Ta2WMoC4 (Pmm2); PBEsol (remark: without LO-TO splitting); ω_max(Γ) 649 cm^-1
CoC2N2S2 (#12), pressurized to 2 GPa; r2SCAN+rVV10 (remark: without LO-TO splitting); ω_max(Γ) 2182 cm^-1